{"compound": "reaction Mo((CH3)3CN)2(N(CH3)2)2* → Mo((CH3)3CN)2(N(CH3)2)* + N(CH3)2* on Mo(110) precovered with 4.6 O per nm²", "system": "surface cell area 1.75 nm²", "method": "harmonic transition-state theory on RPBE//rev-vdW-DF2", "remark": "may be too fast, as any rise to the separated fragments isn't counted; the reactant is unbound in this method, so this means little", "log10 of the forward rate constant in s⁻¹ (200 °C)": 8.0, "log10 of the forward rate constant in s⁻¹ (300 °C)": 9.0, "log10 of the forward rate constant in s⁻¹ (400 °C)": 9.6}
{"compound": "splitting of Ru(C₂H₅)(CO)₂* into co-products Ru(C₂H₅)(CO)* and CO* on the (101̄5) face of ruthenium", "method": "harmonic transition-state theory on rev-vdW-DF2", "remark": "this method missed its lab check on barriers", "log10 of the forward rate constant in s⁻¹ (200 °C)": 12.3, "log10 of the forward rate constant in s⁻¹ (300 °C)": 12.4, "log10 of the forward rate constant in s⁻¹ (400 °C)": 12.5, "log10 of the backward rate constant in s⁻¹ (300 °C, per site at unit coverages)": 10.9}
{"compound": "splitting of COOH* into co-products CO* and OH* on the (111) face of rhodium", "method": "harmonic transition-state theory on RPBE//rev-vdW-DF2", "log10 of the forward rate constant in s⁻¹ (200 °C)": 8.8, "log10 of the forward rate constant in s⁻¹ (300 °C)": 9.6, "log10 of the forward rate constant in s⁻¹ (400 °C)": 10.2, "log10 of the backward rate constant in s⁻¹ (300 °C, per site at unit coverages)": 5.6}
{"compound": "the reaction CH2CH(O)CHC* → CHCH(O)CHC* + H* on Ir(111)", "method": "harmonic transition-state theory on optB88-vdW//rev-vdW-DF2", "remark": "the same calculation in rev-vdW-DF2 missed its lab check on barriers", "log10 of the forward rate constant in s⁻¹ (200 °C)": 5.2, "log10 of the forward rate constant in s⁻¹ (300 °C)": 6.6, "log10 of the forward rate constant in s⁻¹ (400 °C)": 7.6, "log10 of the backward rate constant in s⁻¹ (300 °C, per site at unit coverages)": 9.3}